β-vanadium(V) oxide was studied in r2SCAN+rVV10, where its cv at 298 K equals 0.681 J/g·K.